DFT results

[LDA] InPbS (space group R-3m), under an applied pressure of 1 GPa: atomic volume = 26 Å^3/atom
[PET-MAD-S 1.6 (machine-learned potential)] Ge2SiC (space group Pmm2), +2% strain along the [010] axis, no transverse cell relaxation (remark: doubtful: it relaxed to a cell whose proportions differ from the given one's by over 8%): lowest zone-center optical phonon frequency (negative if imaginary) = 144.9 1/cm
[GGA-PBE] Sn3CdO4, isolated sheet: theoretical min. direct gap = 1.594 eV
[PBE0@PBE] LiSr3NbO6 (space group R-3c): theoretical min. direct gap = 5.964 eV